Within r2SCAN+D4, GaAl4As5 in Imm2 is found to have a hole mass (harmonic mean over directions) of 0.243 m_e. lithium hafnium chloride (Li2HfCl6) in R-3 was studied in mBEEF, where its hole mass (harmonic mean over directions) equals 1.914 m_e. Within r2SCAN+D3(BJ), GaIn2B2N5 in Cm (remark: doubtful) is found to have a hole mass (harmonic mean over directions) of 0.378 m_e. LaCdAsO in P4/nmm was studied in DFT-PBEsol, where its hole mass (harmonic mean over directions) equals 0.289 m_e, its shear modulus (Hill average) equals 38.96 GPa, its Young's modulus (Hill average) equals 98.68 GPa, its elastic constant C11 equals 157.2 GPa and its elastic constant C12 equals 41.17 GPa. Within DFT-PBEsol, magnesium zinc cadmium arsenide (Mg4ZnCdAs4) in Cm is found to have a hole mass (harmonic mean over directions) of 0.362 m_e, a shear modulus (Hill average) of 20.36 GPa, a Young's modulus (Hill average) of 54.26 GPa, a Poisson's ratio (Hill average) of 0.333 and a longitudinal speed of sound in a polycrystal of 4.169 km/s. Within DFT-HSE06, K2Na2Mg3ZnP4 in Fmm2 is found to have a hole mass (harmonic mean over directions) of 0.696 m_e, a shear modulus (Hill average) of 19.45 GPa, a Young's modulus (Hill average) of 48.54 GPa, a highest zone-centre vibration of the computed cell of 357.1 cm⁻¹, an energy of mixing from KNaMg2P2 and KNaZn2P2 in the P4mm structure of 0.235 meV/atom and a Poisson's ratio (Hill average) of 0.248. Within DFT-r2SCAN, Au2SnSSe2 in Cmc2_1 is found to have a hole mass (harmonic mean over directions) of 0.937 m_e. Within DFT-PBEsol, RaGaO6I in P312 is found to have a hole mass (harmonic mean over directions) of 2.013 m_e, a shear modulus (Hill average) of 40.26 GPa, a Young's modulus (Hill average) of 105.4 GPa, an elastic constant C11 of 182.2 GPa and an elastic constant C12 of 84.79 GPa. beryllium cadmium telluride (Be3CdTe4) in Cm was studied in DFT-PBEsol, where its hole mass (harmonic mean over directions) equals 0.355 m_e, its shear modulus (Hill average) equals 28.19 GPa, its Young's modulus (Hill average) equals 71.94 GPa, its highest zone-centre vibration of the computed cell equals 484.6 cm⁻¹, its energy of mixing from CdTe and BeTe in the P63mc structure equals 63.58 meV/atom and its Poisson's ratio (Hill average) equals 0.276. Within DFT (LDA), Cu2CdSiSeTe3 in Cm is found to have a hole mass (harmonic mean over directions) of 0.136 m_e, a shear modulus (Hill average) of 25.08 GPa, a Young's modulus (Hill average) of 66.37 GPa, a Poisson's ratio (Hill average) of 0.323 and a longitudinal speed of sound in a polycrystal of 4.028 km/s. RbScIn2I6 in R3 was studied in DFT-r2SCAN, where its hole mass (harmonic mean over directions) equals 0.873 m_e. Within DFT-r2SCAN, In3Ga2AlP6 in P-4m2 is found to have a hole mass (harmonic mean over directions) of 0.231 m_e.